Computed values

formula  case  theory  remark  molecular adsorption energy (negative if bound) [eV]
clean (110) facet of W  ZrCl4 adsorbed on a full inhibitor layer of butanethiol (bound by BuSH → C4H9* + S* + ½ H2; 2.7 per nm²), 1.48 nm² cell  rev-vdW-DF2//r2SCAN+rVV10  not checked against measurements  -0.85
a-Si3N4 slab terminated by NH2 (4.3 nm⁻²) and NH (4.3 nm⁻²)  (2,4-dimethylpentadienyl)(ethylcyclopentadienyl)ruthenium adsorbed on a full inhibitor layer of acetic acid (bound by AcOH + NH2* → C2H3O2* + NH3; 4.3 per nm²), 1.16 nm² cell  optB88-vdW//r2SCAN+rVV10  not checked against measurements; one patch of a glass that a learned potential made; the slab has a lower form  -1.20
methylated amorphous SiO2 (a model of SiOCH), with 2.8 Si-CH3 and 1.4 OH per nm²  H2 adsorbed on a full inhibitor layer of hexafluoroacetylacetone (enol) (bound by Hhfac + OH* → C5HO2F6* + H2O; 0.7 per nm²), 1.45 nm² cell  ωB97M-V//r2SCAN+rVV10  r2SCAN+rVV10 missed its lab check on layers' densities and losses; one patch of a glass that a learned potential made; the slab may have a lower form  -0.06
amorphous Al2O3 with 7.2 OH per nm²  2,2,6,6-tetramethyl-3,5-heptanedione (enol) adsorbed, 2.22 nm² cell  optB88-vdW//r2SCAN+rVV10  not checked against measurements; one patch of a glass that a learned potential made; the slab has a lower form  -1.63
bare Cu(111)  dichlorobis(cyclopentadienyl)hafnium adsorbed, 0.88 nm² cell  rev-vdW-DF2//r2SCAN+rVV10  this method missed its lab check on desorption  -0.75
clean TiSi2(001) with the C54 structure  dichlorobis(cyclopentadienyl)hafnium adsorbed, 1.57 nm² cell  optB88-vdW//r2SCAN+rVV10  not checked against measurements; the adsorbed molecule has a nearly broken bond; the slab has a lower form  -2.37
Si(100)-(2×1), with one H on each dimer atom, carrying the product of MoO2Br2 → MoOBr2(H)* + O* (with what it took from the surface in brackets)  H2 adsorbed, 1.18 nm² cell  rev-vdW-DF2//r2SCAN+rVV10  not checked against measurements  -0.06
bare TiN(100)  (2,4-dimethylpentadienyl)(ethylcyclopentadienyl)ruthenium adsorbed on a full inhibitor layer of pyridine (bound by pyridine → C5H4N* + ½ H2; 4.5 per nm²), 1.78 nm² cell  rev-vdW-DF2//r2SCAN+rVV10  not checked against measurements  -0.55
clean (0001) facet of Ru  tetrakis(dimethylamido)hafnium adsorbed on a full inhibitor layer of butylamine (bound by BuNH2 → C4H10N* + ½ H2; 2.5 per nm²), 1.57 nm² cell  rev-vdW-DF2//r2SCAN+rVV10  not checked against measurements  -0.83
OH-terminated amorphous HfO2 (6.7 OH nm⁻²)  dichlorobis(cyclopentadienyl)hafnium adsorbed on a full inhibitor layer of acetylacetone (enol) (bound by Hacac + OH* → C5H7O2* + H2O; 3.3 per nm²), less one molecule per cell,, 1.19 nm² cell  r2SCAN+rVV10  not checked against measurements; one patch of a glass that a learned potential made  -0.68
clean (110) facet of Mo  bis(tert-butylimido)bis(dimethylamido)molybdenum adsorbed on a full inhibitor layer of aniline (bound by aniline → C6H6N* + ½ H2; 2.6 per nm²), 1.54 nm² cell  optB88-vdW//r2SCAN+rVV10  not checked against measurements  -1.09
OH-terminated amorphous TiO2 (4.1 OH nm⁻²)  MoO2Cl2 adsorbed on a full inhibitor layer of (dimethylamino)trimethylsilane (bound by SiMe3(NMe2) + H* → SiC3H9* + C2H7N; 3.4 per nm²), less one molecule per cell,, 1.46 nm² cell  HSE06-D3(BJ)//r2SCAN+rVV10  not checked against measurements; one patch of a glass that a learned potential made  -0.96